Computed values

According to r2SCAN+rVV10, antipolar orthorhombic (Pbca) ZrO2 with Ga on 6.25% of the cation sites, Sc on 6.25% of the cation sites and compensating vacancies on 3.12% of the O sites (stress-free, one quasi-random Zr28Ga2Sc2O62 cell) has a mean Bader charge of Ga of 2.01 e, a mean Bader charge of Zr of 2.68 e, a mean Bader charge of Sc of 2.12 e and a mean Bader charge of O of -1.34 e.

According to r2SCAN+rVV10, Sc-doped wurtzite GaN with Sc on 16.7% of cation sites ((0001) film, -3% biaxial strain, one Ga40Sc8N48 SQS) has a mean Bader charge of Ga of 1.66 e, a mean Bader charge of Sc of 1.88 e and a mean Bader charge of N of -1.70 e.